1. CH(SiCl)CHCHCHCH ring adsorbed on the silicon-terminated (210) face of HfSi (axes ordered b < c < a): rev-vdW-DF2 shortest bond from adsorbate Cl to surface Hf 2.60 Å, shortest bond from adsorbate Si to surface Si 2.35 Å, shortest bond from adsorbate Si to surface Hf 2.59 Å, shortest bond from adsorbate C to surface Hf 2.79 Å, Cl-Si bond length within the adsorbate 2.38 Å, Si-C bond length within the adsorbate 1.97 Å